Calculated properties

amorphous Al2O3 surface bearing 7.2 OH groups per nm², MoO2Cl2 adsorbed on a full inhibitor layer of CF3COOH (bound by CF3COOH + OH* → C2O2F3* + H2O; 3.6 per nm²), less one molecule per cell,, 10 Pa gas pressure, 1.11 nm² cell / transition-state theory on ωB97M-V//r2SCAN+rVV10 (remark: not checked against measurements; one patch of a glass that a learned potential made; the slab has a lower form; with estimated vibrations) / log10 of the fractional coverage of physisorbed or chemisorbed intact molecules in equilibrium with the gas at 400 °C, not counting reactions -6.0
clean Mo(110), MoO2Cl2 adsorbed on a full inhibitor layer of isopropanol (bound by iPrOH → C3H7O* + ½ H2; 3.9 per nm²), 10 Pa gas pressure, 1.54 nm² cell / transition-state theory on rev-vdW-DF2//r2SCAN+rVV10 (remark: not checked against measurements; with estimated vibrations) / log10 of the fractional coverage of physisorbed or chemisorbed intact molecules in equilibrium with the gas at 400 °C, not counting reactions -8.7